Mg8Ru5Os3B32 in Pmm2; r2SCAN+rVV10; heat of formation: -0.22 eV per atom
ScMoC2 in R-3m; r2SCAN; heat of formation: -0.46 eV per atom
InAlS3 in P6_1; r2SCAN; heat of formation: -1.02 eV per atom
hexagonal antiperovskite Ba3BiN; r2SCAN+rVV10; heat of formation: -1.09 eV per atom
CaGe3Se4 in R3m; B3LYP; heat of formation: -0.72 eV per atom
AgNiCoO4 in P2_1/m; r2SCAN; heat of formation: -0.95 eV per atom
Na2CeNiO4 in P4_122; r2SCAN+U; heat of formation: -2.32 eV per atom
NaLiPbSnBi6 in R3m; r2SCAN+rVV10; heat of formation: -0.12 eV per atom
ZrNb3O6 in R-3; r2SCAN; heat of formation: -2.89 eV per atom
PdPtBe4 in P4/mmm; r2SCAN; heat of formation: -0.44 eV per atom
Sc2Os3Al in P6_3/mmc; LDA; heat of formation: -0.44 eV per atom
MgSnP2 in P-4m2; r2SCAN+rVV10; heat of formation: -0.39 eV per atom
CaTm12H4O11F12 in P3m1; r2SCAN; heat of formation: -3.75 eV per atom
HgTaO3 in P-4n2; r2SCAN; heat of formation: -2.31 eV per atom
Tl2PbTe3 in P-3m1; r2SCAN+rVV10; heat of formation: -0.29 eV per atom
ScHf2N3 in Immm; PBEsol; heat of formation: -2.01 eV per atom